First-principles data

| crystal | symmetry | case | theory | result | observed |
|---|---|---|---|---|---|
| TaPt3S2Se6 | Pm | +2% biaxial strain in the (010) plane | PBE+D3(BJ) | volume 20.9 Å³ per atom | - |
| ordered GaP<sub>0.25</sub>As<sub>0.75</sub> | No. 160 | (0001) in-plane biaxial strain of +1% | DFT-PBE | volume 23.4 Å³ per atom | - |
| moganite (silica) | - | - | mBJ | mean electron effective mass 0.57 electron masses | SiO2 (amorphous): electron mass 0.5 m_e (film, tunnelling effective mass, thermally grown thin oxide, Fowler-Nordheim tunnelling) |
| CuAu-type Ga<sub>0.5</sub>In<sub>0.5</sub>As | - | (001) in-plane biaxial strain of +0.5% | DFT-r2SCAN | volume 25.7 Å³ per atom | - |
| Ti<sub>3</sub>SnPb<sub>2</sub>O<sub>9</sub> | No. 164 | - | DFT-r2SCAN | calculated smallest direct gap 1.631 eV | - |
| cubic PbTiO3 | Pm-3m | at 16 GPa | DFT-PBE | lattice constant a 3.866 Å; density 8.712 g/cm³; mean distance to the nearest neighbour 2.093 Å; shortest distance from Pb to its first shell of neighbours 2.733 Å; longest distance from Pb to its first shell of neighbours 2.733 Å; change in volume -7.492 % | PbTiO3 (cubic perovskite, Pm-3m) at ambient pressure: a = 3.964 Å (cubic phase); PbTiO3 (macedonite, tetragonal perovskite, P4mm) at ambient pressure: density 7.82 g/cm³ |
| HfZrCa<sub>2</sub>O<sub>6</sub> | No. 160 | - | DFT-PBE | lowest optical phonon at the zone centre (negative if imaginary) -195.8 cm⁻¹; mean electronic relative permittivity 4.285; long-wavelength refractive index (mean over directions) 2.070; birefringence (extraordinary less ordinary index) -0.025 | - |
| Ge₃SSeTe | Cm, #8 | - | DFT-PBE | lattice constant a 7.448 Å; lattice constant b 4.018 Å; lattice constant c 9.799 Å; density 5.175 g/cm³; mean distance to the nearest neighbour 2.623 Å; β of the conventional cell 92.47 ° | - |